Simulation summary

Within r2SCAN+rVV10, layered hexagonal (held flat) AlN with Ca on 4.17% of the cation sites and O on 4.17% of the anion sites (stress-free, one quasi-random Al46Ca2N46O2 cell) (remark: not checked against measurements) is found to have an energy relative to the wurtzite phase of 212.2 meV per formula unit.